Calculated properties

β-CaCu (#62) / DFT (r2SCAN) / mean Bader charge on calcium atoms 1.30 e / mean Bader charge on copper atoms -1.30 e
cesium hexachloropalladate (#225) / r2SCAN+rVV10 / mean Bader charge on cesium atoms 0.87 e / mean Bader charge on palladium atoms 1.04 e / mean Bader charge on chlorine atoms -0.46 e
SrPd$_{2}$AsH (#63) / DFT (r2SCAN) / mean Bader charge on strontium atoms 1.43 e / mean Bader charge on palladium atoms -0.35 e / mean Bader charge on arsenic atoms -0.37 e / mean Bader charge on hydrogen atoms -0.36 e
Ni$_{2}$Zn (#12) / DFT (r2SCAN) / mean Bader charge on nickel atoms -0.13 e / mean Bader charge on zinc atoms 0.27 e